Simulation summary

Crystal & Space group & Case & Functional & Computed bandgap [eV] & experimental value \\
\hline
monoclinic BiCsGeS$_{4}$ & P2$_{1}$/c, #14 & cell and ions relaxed in r2SCAN+rVV10 & B3LYP & 3.0 & BiCsGeS4 (monoclinic): band gap = 2.28 eV \\
LaVI5O16 & P21/c & - & DFT (PBE) & 1.0 & - \\